Computed values

compound & symmetry & system & theory & remark & result \\
\hline
amorphous Ga-Zn oxide (Ga:Zn = 1:1) & - & O atom (bonded to 2 Ga and 1 Zn at 1.83 to 2.01 Å), defect-free, quenched sample 4 & HSE06 on r²SCAN geometries & such values missed their lab check; a learned potential made the glass & C_Q(¹⁷O) 4.09 MHz \\
amorphous In-Ga-Zn oxide (In:Ga:Zn = 2:1:1) & - & O atom (bonded to 2 In and 1 Ga; to 3 In and 1 Ga without the defect; 3.26 Å from the defect) at an O vacancy holding one H (charge -1; as H on metal; the missing O was bonded to 1 In, 2 Ga and 1 Zn; nearest metals Ga at 1.6 Å, Ga at 1.6 Å, Zn at 2.1 Å, In at 2.1 Å and In at 3.7 Å) & r2SCAN meta-GGA & not checked against measurements; a learned potential made the glass; it may ionize in a larger cell; metals trap two of the electrons, and in HSE06 such forms are almost never as stable as charge +1; without the cell's charged background, about 0.2 eV higher per unit of positive charge; with the core hole its sign may differ & initial-state O 1s core-level shift (CLS) from the mean O binding energy in the defect-free film -0.02 eV; initial-state oxygen 1s core-electron binding energy minus that of the same atom without the defect -0.17 eV \\
beta-Si3N4 & P63/m & C on Si's site next to C on Si's site, net spin 1 μB at charge -1 and 0 μB at charge -2, in a metastable form at charge -2 & DD-r²SCAN & one charge is never the lowest (negative U); such values missed their lab check & Franck–Condon shift d$_{FC}$ in charge state -1, from the geometry of charge state -2 1.20 eV; Huang–Rhys factor for lattice relaxation after the charge-state change -2 → -1, evaluated in charge state -1 19; effective harmonic phonon energy of the q = -1 potential energy curve in the -1/-2 configuration coordinate diagram 56 meV; Franck–Condon shift d$_{FC}$ in charge state -2, from the geometry of charge state -1 0.81 eV; Huang–Rhys factor for lattice relaxation after the charge-state change -1 → -2, evaluated in charge state -2 12; effective harmonic phonon energy of the q = -2 potential energy curve in the -1/-2 configuration coordinate diagram 56 meV \\
one Co adatom at the A step of Au(111), the step with a square microfacet & - & - & transition-state theory on RPBE with r²SCAN+rVV10's prefactor & the same calculation in r2SCAN+rVV10 missed its lab check on barriers; the prefactor is assumed, and may be tenfold off; only a scale, as the barrier is under 3 kT & step-edge exchange rate per path for adatom descent at 25 °C 5.7e+11 s⁻¹; step-edge exchange rate per path for adatom descent at 100 °C 7.1e+11 s⁻¹; step-edge exchange rate per path for adatom descent at 250 °C 9.1e+11 s⁻¹; step-edge exchange rate per path for adatom descent at 400 °C 1e+12 s⁻¹ \\
SiO$_2$ on (110)-oriented Si & - & Si dangling bond (backed by three O) with B in place of the Si (charge 0; 4.1 Å into the amorphous SiO2 from the interface; nearest its centre are B at 0.0 Å, O at 1.4 Å and O at 1.4 Å) in a stack & PBEsol on HSE06 geometries & atoms' shifts narrowly missed their lab check; one small model of the interface & defect-induced O 1s BE shift in the initial-state approximation (one atom, 4.0 Å from the defect center) 0.00 eV \\
hexagonal BN & - & magnesium–oxygen defect pair (Mg$_{B}$–O$_{N}$), at the measured lattice, charge -1, spin 1/2, about Cs symmetry, nucleus: N with 3 B at 1.43 to 1.45 Å, 4.11 Å from the atom with the most spin, mean of 2 alike & r²SCAN on HSE06 geometries & - & quadrupolar coupling constant C$_Q$ for nitrogen-14 0.19 MHz; net unpaired spin inside the atomic Voronoi polyhedron 0.001 electrons \\
ZnO(0001) (wurtzite, hydroxylated, 5.6 bridging OH/nm²) & - & surface Zn atom (bonded to 3 O, and to N of the adsorbate; 1.2 Å below the adsorbate-free surface's top heavy atom) beside intact adsorbed SiMe3(NMe2), coverage = 0.92/nm2 & r²SCAN ΔSCF on r²SCAN+rVV10 geometries & its lab check passed, but had no case like this; the slab has an unscreened polarization field; the slab's own field lowers the top's lines by roughly 0.2 eV against the substrate's; a bond of the surface opens & Zn 2p3/2 binding energy shift relative to the substrate peak 0.73 eV; initial-state term of ΔE$_B$(Zn 2p3/2) relative to the substrate line 0.68 eV \\
tetragonal TiSrO$_3$ & - & copper dopant on a titanium site (Cu$_{Ti}$), total magnetic moment 0 μB for q = +1 and 1 μB for q = 0 & r2SCAN meta-GGA & depends on the cell's size; may include a distortion of the host itself; such barriers missed their lab check, and real ones can be far lower & classical electron capture barrier at charge +1 from the configuration coordinate diagram 0.10 eV; Marcus electron-capture barrier, q = +1 0.16 eV; classical barrier to hole trapping by the defect in charge state 0, from configuration-coordinate curves 0.03 eV; Marcus barrier for hole capture in charge state 0 0.04 eV \\
HfN & Fm$\bar{3}$m, cubic & interstitial helium (He$_{i}$), at 1 bar He, assuming no compound formation & PBEsol on rescaled r²SCAN geometries & not checked against measurements & log10 of the equilibrium concentration of dissolved He in atoms per host atom at 100 °C -65.5; log10 of the equilibrium concentration of dissolved He in atoms per host atom at 400 °C -39.3; log10 of the equilibrium concentration of dissolved He in atoms per host atom at 800 °C -27.1 \\
a single Cu adatom on Ni(111) under 1.5% of biaxial tension & - & - & RPBE & - & d$_{min}$(adatom–Ni) at the lowest-energy adsorption site 2.41 Å; height above the topmost atom of the clean surface at the most stable adsorption site 1.89 Å; q$_{Bader}$ at the most stable adsorption site 0.06 e; absolute Hirshfeld spin moment of the adatom at its most stable site 0.04 μB; relative energy of the hcp site with respect to the fcc site 0.019 eV \\
Rh & Fm$\bar{3}$m, cubic & pure shear stress on the (110) plane in the [1$\bar{1}$0] direction & r2SCAN meta-GGA & not checked against measurements; run without spin, though a magnetic state lies lower at the highest stress; approximate; only a few wavevectors were tested & Cauchy stress at the first lattice instability (soft-phonon type) 17.6 GPa; engineering shear strain γ at first instability 17.1 % \\
bare GaN(10$\bar{1}$0) surface & - & reaction SiH4(g) → SiH3* + H* (dissociative adsorption; SiH3 goes to the N atom and H to the Ga atom) at two top atoms that face each other across a trough (bare Ga and bare N), periodic surface cell, 1.32 nm² & r²SCAN+rVV10 & this method missed its lab check on barriers; no saddle was found; the barrier from the intact adsorbed state is unknown & E$_{act}$, measured from the start of the reaction coordinate 0.00 eV \\
a-InZnO (In:Zn = 1:2) & - & O atom (bonded to 2 In and 2 Zn; 2.52 Å from the defect) at an O vacancy holding one H (charge +1; as H on metal; the missing O was bonded to 1 In and 3 Zn; nearest metals Zn at 1.9 Å, Zn at 2.0 Å, In at 2.3 Å, Zn at 2.6 Å and Zn at 3.4 Å) & r2SCAN meta-GGA & such values missed their lab check; a learned potential made the glass & C_Q(¹⁷O) 2.02 MHz; asymmetry η$_Q$ of the quadrupole coupling tensor 0.71 \\
monoclinic ZrO$_2$ & P2$_1$/c, monoclinic & lanthanum–tantalum defect pair (La$_{Zr}$–Ta$_{Zr}$), charge -1, spin 1/2, about C1 symmetry, nucleus: O with 1 Ta at 2.04 Å and 2 Zr at 2.10 to 2.15 Å, 2.04 Å from the atom with the most spin & HSE06 hybrid DFT & - & ¹⁷O A-tensor eigenvalue of smallest magnitude -1.94 MHz; oxygen-17 hyperfine interaction tensor eigenvalue with the middle absolute value 5.77 MHz; principal component of A(¹⁷O) with the largest absolute value 7.81 MHz; core correction A$_{1c}$ to the ¹⁷O Fermi-contact hyperfine coupling 0.34 MHz \\
a-InZnO (In:Zn = 1:3) & - & Zn atom (with a share of the trapped electrons; neighbours O at 1.97, 2.00 and 2.09 Å; nearest metal Zn at 2.57 Å; 1.78 Å from the defect) at an O vacancy (charge 0; the missing O was bonded to 1 In and 3 Zn; nearest metals Zn at 1.6 Å, Zn at 1.8 Å, Zn at 1.8 Å, In at 2.6 Å and Zn at 3.1 Å) & HSE06 ΔSCF on r²SCAN geometries & not checked against measurements; a learned potential made the glass & zinc 2p core-level binding energy minus its mean value in the film without defects -0.32 eV \\
otherwise Cl-covered Ge(001)-2×1 & - & reaction SiH3Cl(g) → SiH3* + Cl* (dissociative adsorption) at the two atoms of one dimer (bare Ge and bare Ge), 2.56 nm² cell & r²SCAN+rVV10 & this method missed its lab check on barriers & transition-state energy relative to the adsorbed state 0.59 eV; transition-state energy relative to the separated reactants -0.14 eV; reverse activation barrier E$_a$(rev) 1.43 eV \\
interfacial diffusion of H at the Cu(111)/α-Al$_2$O$_3$(0001) coincidence interface with Al termination & - & 13:4 heterointerface supercell, azimuthal angle 13.9°, misfit strain of -4.2% and -4.2% accommodated in Al$_2$O$_3$ & RPBE & the same calculation in r2SCAN missed its lab check; an idealized interface; the cell's two interfaces act on each other across the thin layer & relative energy of substitutional H, referenced to the most stable H state there 0.00 eV; E(H_i) − E(most stable H state there) 0.29 eV \\
a single Mo adatom on Al(111) with Zn in a quarter of its top layer & - & - & r²SCAN+rVV10 & this method missed its lab check on metal adatoms; a lower site may have been missed; functionals disagree on its spin; the added element's arrangement is assumed; one such structure, met by chance & adsorption energy of the atom from vacuum, after it has incorporated into or reconstructed the surface -5.624 eV \\
1T-HfS$_2$ & P$\bar{3}$m1, trigonal & interstitial palladium (Pd$_{i}$) & DD-RSH-CAM & a lower state may be missing; this method missed its lab check on levels & ZPL energy for hole capture by the 0 charge state 1.10 eV; structural relaxation energy after a defect of charge 0 captures a hole 1.24 eV \\
amorphous In-Ga-Zn oxide (In:Ga:Zn = 1:2:1) & - & In atom (bonded to 4 O; to 5 O without the defect; 3.11 Å from the defect) at interstitial H (charge -1; as a hydroxyl; nearest metals Ga at 2.4 Å, Ga at 2.5 Å, In at 3.1 Å, Ga at 3.3 Å and Ga at 3.3 Å) & HSE06 on r²SCAN geometries & such values missed their lab check, which had only other elements; a learned potential made the glass; metals trap two of the electrons, and in HSE06 such forms are almost never as stable as charge +1; includes a lasting rearrangement of the glass & C_Q(¹¹⁵In) 371 MHz \\
diamond (C) & - & substitutional zinc atom (Zn$_{C}$), charge +1, spin 3/2, about Td symmetry, nucleus: Zn with 4 C at 1.82 Å, part of the defect, 1.82 Å from the atom with the most spin & HSE06 hybrid DFT & the isotropic part lacks core polarization & isotropic hyperfine coupling constant of ⁶⁷Zn -51.5 MHz; axial hyperfine parameter b(⁶⁷Zn) (where A∥ = a + 2b) 0.00 MHz \\
O interstitial near the amorphous SiO$_2$/amorphous InGaZnO$_4$ interface & - & host a-InGaZnO$_4$, depth from interface 1: 3.7 Å, bonded neighbors: 1 O at q = +2, 2 Ga and 1 In at q = -2, Fermi level: VBM of a-InGaZnO$_4$, reservoir: O$_2$ molecules & r2SCAN meta-GGA & one site in one model; includes a wider rearrangement of the stack; not converged with the cell's size; its depth differs with its charge; not checked against measurements & defect formation energy in charge state +2 1.32 eV; defect formation energy in charge state -2 3.18 eV \\
adsorbed CH$_3$ on the Al-terminated ZrAl$_3$(110) slab in the D0₂₃ structure & - & - & r²SCAN+rVV10//rev-vdW-DF2 & the same calculation in rev-vdW-DF2 missed its lab check & ΔE$_{ads}$ (negative for stable adsorption) -2.03 eV; E$_f$ (vs. CH$_4$(g), H$_2$(g)) 0.31 eV \\
gas-phase proton-transfer reaction In(CH$_3$)$_2$(NH$_2$) + NH$_3$ → In(CH$_3$)(NH$_2$)$_2$ + CH$_4$ & - & - & ωB97X-D3(BJ) & - & 298 K reaction entropy at 1 bar -8.8 J/(mol K); reaction zero-point energy change ΔE$_{ZPE}$ -0.5 kJ/mol \\